Simulation summary

Formula; Space group; Case; Theory; Remark; Result
clean Si(001)-2×1; -; band of the symmetric B-H stretch of BH2 bonded to Ge (one mode per cell) at the reacting site after the step BH3(g) → BH2* + H* (at neighbouring atoms of two dimers in one row (bare Si and bare Ge)), 2.4 nm² cell; r²SCAN+rVV10; the product may have lower forms; "harm. freq. 2576 cm-1; fundamental frequency in the Morse oscillator model 2476 cm-1; harmonic frequency with H replaced by D 1861 cm-1"
Zr; P6_3/mmc; hydrogen interstitial migration, highest-energy TS for 3D migration, H neighbors: 3 Zr; r2SCAN; -; "shortest H-Zr interatomic distance 1.92 Å; shortest distance from H to any Zr site of the undistorted host lattice 1.80 Å; site-to-site distance d for the H jump 2.00 Å"
LiBi; P4/mmm; -; PBEsol + Boltzmann transport; the same calculation in r2SCAN missed its lab check; "ρph along the a axis at 373 K 9.53 μΩ cm; c-axis phonon-limited resistivity at 373 K 24.6 μΩ cm; phonon-limited electrical resistivity at 373 K, averaged over directions 12.0 μΩ cm"
amorphous In-Ga-Zn oxide (In:Ga:Zn = 5:1:3); -; In atom (bonded to 5 O at 2.02 to 2.28 Å), defect-free, quenched sample 4; HSE06 on r²SCAN geometries; "such values missed their lab check, which had only other elements; a learned potential made the glass"; indium-115 quadrupolar coupling C_Q -175 MHz
gaseous RuF(CO)3⁺; -; singlet, cation of: tricarbonylfluororuthenium; ωB97X-D3(BJ); -; "zero-point energy EZP 0.773 eV; smallest harmonic wavenumber 76 cm-1; max. harmonic vib. freq. 2305 cm-1"
model native oxide of W: a-WO3, 4.1 OH nm⁻²; -; "reaction Ru(C6H6)(chd) → C12H13Ru* + H* (by C-H scission; Ru(C6H6)(chd) = (benzene)(1,3-cyclohexadiene)ruthenium), lateral cell area: 1.46 nm²"; r²SCAN+rVV10; one patch of a glass that a learned potential made; "Bader partial charge on the reacting O atom in the transition-state structure -1.14 e; Bader partial charge on the reacting W atom in the transition-state structure 2.79 e; Bader partial charge on the reacting C atom in the transition-state structure -0.64 e; Bader partial charge on the reacting H atom in the transition-state structure 0.46 e"
bare Cu(111) surface; -; "surface Cu atom (bonded to 9 Cu, and to Ge of the adsorbate; level with the adsorbate-free surface's top heavy atom; one of 3 alike) beside reacted GeH2 (split into Ge (on Cu) and 2 × H (on Cu)), coverage 1.14 × 10¹⁴ cm⁻²"; r²SCAN+rVV10; other products may be lower; "Cu-Cu bond length (min) 2.48 Å; longest Cu–Cu bond 2.63 Å; length of the Cu-Ge bond to the adsorbed species 2.36 Å"
monoclinic HfO2; -; sodium-for-hafnium substitution, total spin moment of 2 μB in the +1 charge state and 1 μB in the 0 charge state; HISS; "the same atoms are lower as another defect; such values missed their lab check"; Eem^vert (e⁻ capture, initial q = +1) 3.76 eV
gas-phase dissociative electron attachment e⁻ + Si(NMe2)3(OiPr) → Si(NMe2)2(OiPr) + NMe2⁻; -; -; ωB97M-V//ωB97X-D3(BJ); not checked against measurements; thermochemical onset at 0 K 3.92 eV
orthorhombic Hf0.5Zr0.5O2(100) on amorphous SiO2; -; "Hf atom (bonded to 6 O at 2.05 to 2.10 Å; 2.2 Å from the defect's centre; 4.1 Å into the orthorhombic Hf0.5Zr0.5O2 from the interface) at an O vacancy (charge +2; 5.7 Å into the orthorhombic Hf0.5Zr0.5O2 from the interface) in a stack"; r²SCAN ΔSCF on HSE06 geometries; "atoms' shifts narrowly missed their lab check; one small model of the interface; the alloy is an ordered stand-in; atoms move off their sites; the defect has rebonded away from its first site; the frozen core made Hf's shifts 21% too large in test molecules"; core-level Hf 4f binding-energy shift (relative to the mean line inside the orthorhombic Hf0.5Zr0.5O2 without the defect) 0.23 eV
gaseous Ir(CO)2; -; name: dicarbonyliridium; CCSD(T)//ωB97X-D3(BJ); "not checked against measurements; a ground state's spin is unsure; the ion may have a lower form"; adiabatic ionization energy 8.44 eV
the gas-phase dissociative ionization e⁻ + GeMe2(iPr) → GeMe(iPr)⁺ + CH3 + 2 e⁻; -; -; r²SCAN-D4//ωB97X-D3(BJ); not checked against measurements; thermochemical onset at 0 K 9.47 eV
α-cristobalite SiO2(101) with 4.9 single silanols per nm²; -; reaction O-H* + BBr3 → O-BBr2* + HBr (first ligand exchange), 1.63 nm² cell; r²SCAN+rVV10; this method missed its lab check on barriers; "Ea from the adsorbed state 0.32 eV; transition state energy with respect to the isolated reactants -0.49 eV; Eb,rev referenced to the adsorbed products 0.65 eV; energetic span of the reaction path, desorption included (largest rise from any state to a later one) 0.42 eV"
GeH(GeH3)F–GeH3 in aqueous solution; -; initial state, bond at the dash not yet attacked; B3LYP-D4/C-PCM; -; interatomic distance r(Ge-Ge) for the bond to the departing group 2.442 Å
gaseous TiEtCl2; -; name: dichloro(ethyl)titanium; ωB97M-V//ωB97X-D3(BJ); not checked against measurements; "vertical ionisation energy (VIE) 7.94 eV; adiabatic ionization energy 7.72 eV; electron affinity at the fixed neutral geometry 0.90 eV; AEA (anion rearranges) 1.52 eV; E(neutral) − E(anion) at the rearranged anion geometry 1.94 eV"
O vacancy near where Al2O3 meets the (0001) face of 4H-SiC; -; amorphous Al2O3 on 4H-SiC(000-1) (C face), interface no. 2, 1.8 Å from the interface into the Al2O3, site with 3 Al nearest neighbours; TASK; "one site in one model; the glass itself may hold the carrier; includes a wider rearrangement of the stack; not converged with the cell's size; a lower structure may be missing; the same calculation in HSE06 missed its lab check"; position of the +2/+1 charge transition level relative to the valence-band maximum of 4H-SiC 0.54 eV
the gas-phase silylation Ir(acac)(CO)2 + SiHCl3 → Ir(SiCl3)(CO)2 + Hacac; -; Hacac: acetylacetone (enol), acac: acetylacetonate; r²SCAN-D4//ωB97X-D3(BJ); not checked against measurements; 298 K reaction enthalpy 114.8 kJ mol⁻¹
isolated system of one neutral hydrogen atom and one neutral vanadium atom; -; lowest-energy electronic solution found; scalar-relativistic r²SCAN; -; "highest occupied molecular orbital energy at a separation of 0.25 Å -3.40 eV; highest occupied molecular orbital energy at a separation of 0.3 Å -3.26 eV; highest occupied molecular orbital energy at a separation of 0.35 Å -3.19 eV; highest occupied molecular orbital energy at a separation of 0.4 Å -3.14 eV; highest occupied molecular orbital energy at a separation of 0.45 Å -3.08 eV; highest occupied molecular orbital energy at a separation of 0.5 Å -3.03 eV"
TiN; Fm-3m; kink in the step along [010] on the (100) surface, unreconstructed, from the vicinal (21 -1 5) surface with kinks 10.5 Å apart and terraces 8.8 Å wide, the sort of kink that has 0.5 fewer N atoms than the crystal and its terraces would have, for the Ti atom with 3 neighbours within 2.53 Å; PBEsol; -; "displacement u⊥ from the bulk lattice site (normal to the vicinal plane, positive outwards) -0.11 Å; mean signed deviation of bond lengths from their bulk values -7.9 %; mean energy of the filled d states (EF set to zero) -3.08 eV"
[Ru(C2H4NO2)(H2O)4]⁺ dissolved in water; -; "octahedral, singlet, ligand bound by 1 amine N and 1 carboxyl O; ligand, in any protonation state: glycinate"; ωB97M-V/SMD//B3LYP-D4 with no outer waters; -; "IAO net charge q(Ru) 0.86 e; intrinsic atomic orbital charge on the glycinate ligand -0.49 e; average IAO charge per water ligand 0.16 e; most positive H atomic charge (IAO) 0.434 e"
MgO; -; gallium-for-magnesium substitution, most stable configuration of each charge state; HSE06; not checked against measurements; "change in defect formation energy at -1.5% volumetric strain under hydrostatic deformation, charge state +1, Fermi level at the VBM -8 meV; change in defect formation energy at +1.5% volumetric strain under hydrostatic deformation, charge state +1, Fermi level at the VBM 9 meV; ΔE_form (-2% biaxial strain, (001) plane, q = +1, EF at VBM) 32 meV; ΔE_form (+2% biaxial strain, (001) plane, q = +1, EF at VBM) 41 meV; change in defect formation energy at -1% strain under uniaxial stress along [110], charge state +1, Fermi level at the VBM 29 meV; change in defect formation energy at +1% strain under uniaxial stress along [110], charge state +1, Fermi level at the VBM 49 meV"
gaseous GeOBr⁻; -; singlet, anion of: bromooxogermanium; ωB97X-D3(BJ); -; "harmonic normal-mode frequency no. 1 of 3 counted from the lowest 141 cm-1; harmonic normal-mode frequency no. 2 of 3 counted from the lowest 213 cm-1; harmonic normal-mode frequency no. 3 of 3 counted from the lowest 948 cm-1"
SiH3(NiPr2)/fluorinated α-Al2O3(0001) (15.3 bridging F nm⁻²); -; undissociated, 0.73 molecules/nm²; RPBE-D3//r²SCAN+rVV10; not checked against measurements; adsorption energy (negative if bound) -0.46 eV
isolated system of one neutral calcium atom and one neutral bismuth atom; -; for the lowest state found, signed by the polarity of the bismuth end; scalar-relativistic r²SCAN; -; "electric dipole moment μ(r = 2.2 Å) -6.94 D; electric dipole moment μ(r = 2.4 Å) -5.72 D; electric dipole moment μ(r = 2.6 Å) -6.35 D"
a single Ru adatom on Ru(0001) with Zr in a quarter of its top layer; -; -; transition-state theory on PBEsol with r²SCAN+rVV10's prefactor; "not checked against measurements; the added element's arrangement is assumed"; "single-path hopping rate in the most favorable direction at 25 °C 2.2e-10 s⁻¹; single-path hopping rate in the most favorable direction at 100 °C 6.4e-06 s⁻¹; single-path hopping rate in the most favorable direction at 250 °C 0.80 s⁻¹; single-path hopping rate in the most favorable direction at 400 °C 530 s⁻¹"
CO2 on fluorinated β-phase Ga2O3(010) with terminal and bridging F densities of 2.9 and 8.7 nm⁻²; -; undissociated, 0.73 molecules/nm²; r²SCAN+rVV10; "not checked against measurements; the surface is metastable, as it has a lower form"; adsorption energy (negative if bound) -0.67 eV
aqueous cleavage of the Si-O bond of Si(OSiH3)2(CH3)-OSiH3 (a cluster model of a low-k organosilicate) by acetic acid; -; extra explicit H2O: 3, etchant: 1 mol/L, pathway: direct, no adduct; ωB97M-V/C-PCM//B3LYP-D4; this method missed its lab check; "reactant-complex free energy at 25 °C, referenced to the free reactants 39.1 kJ mol⁻¹; ΔGTS vs. isolated reactants (Si–O formation + Si–O scission + 4 H transfers, T = 25 °C) 107.6 kJ mol⁻¹; ΔG of the product complex vs. separated reactants (25 °C) 57.7 kJ mol⁻¹"
the gas-phase dissociative ionization e⁻ + Sn(CH2tBu)Cl3 → Sn(CH2tBu)Cl2⁺ + Cl + 2 e⁻; -; -; PBE0-D3(BJ)//ωB97X-D3(BJ); not checked against measurements; thermochemical onset at 0 K 11.03 eV
amorphous InGaZnO4 (cooled at 3 K/ps); -; "In atom (neighbours O at 2.11, 2.12, 2.15, 2.22, 2.24 and 2.42 Å; nearest metal Zn at 2.93 Å; 4.68 Å from the defect) at an O vacancy (charge +1; the missing O was bonded to 1 Ga and 3 Zn; nearest metals Ga at 1.9 Å, Zn at 2.1 Å, Zn at 2.8 Å, Zn at 3.1 Å and Ga at 3.3 Å)"; r2SCAN; "not checked against measurements; a learned potential made the glass; it may ionize in a larger cell; this method's Ga and In couplings were 30 to 70% too small in two measured radicals; the isotropic part lacks core polarization; this form is never the stable one in HSE06"; "isotropic ¹¹⁵In HFCC 57.6 MHz; smallest-magnitude principal value of the ¹¹⁵In hyperfine tensor 56.6 MHz; ¹¹⁵In HFCC (intermediate-magnitude principal component) 56.9 MHz; principal ¹¹⁵In hyperfine coupling constant of greatest magnitude 59.4 MHz"
HF-assisted hydrolysis of the Si–O bond in the SiO2 cluster model SiF3-OSi(OH)3 in aqueous solution; -; 3 extra explicit H2O, [etchant] = 1 M, associative pathway; ωB97M-V/SMD//B3LYP-D4; "this method missed its lab check; the change with temperature is unreliable"; "activation free energy at 80 °C (largest rise from the reactants or any earlier minimum, on or off the pathway) 54.9 kJ mol⁻¹; log10 of the Eyring rate constant per bond (s⁻¹) at 80 °C and 1 M etchant 4.7"
monoclinic ZrO2; -; Va_O-mediated Cl_O diffusion, path: the lowest for long-range travel within one plane, charge +1; PBEsol; "a rival form or path lies close; not checked against measurements"; "lowest principal value of the migration dipole tensor, P_saddle − ⟨P_ground⟩ with the ground state averaged over its orientations (positive when it dilates the lattice) -12.5 eV; middle eigenvalue of ΔP = P_saddle − ⟨P_ground state⟩, with ⟨ ⟩ the average over orientations (positive for lattice expansion) 1.7 eV; max. principal value of the migration dipole tensor, transition state minus orientational average of the ground state (> 0 for expansion) 13.4 eV"
homogeneous gas reaction in which Co(CH2CHCH2)(CO)3 and BH3 swap ligands to yield CoH(CO)3 and BH2CH2CHCH2; -; -; r²SCAN-D4//ωB97X-D3(BJ); not checked against measurements; enthalpy change at 298 K from the separated reactants to the singlet activated complex of step 1 of 2 52.6 kJ mol⁻¹